Compound; Case; Theory; Remark; ⟨ICOHP⟩ of H–O bonds, added H bound to 1 O [eV]; Average H–O ICOBI of added H atoms coordinated to 1 O
fluorinated monoclinic HfO2(001), with 7.6 bridging F per nm², after adsorbing 5.7 HF per nm²; 1.05 nm² cell; r2SCAN+rVV10; "a rebuilt layer, which a real surface needn't reach; from a provisional projection; the starting surface has a lower form"; -9.19; 0.74
OH-terminated α-cristobalite SiO2(101) (4.9 single Si-OH per nm²) after uptake of 1.2 HCl per nm²; 1.63 nm² cell; r2SCAN+rVV10; from a provisional projection; -7.84; 0.61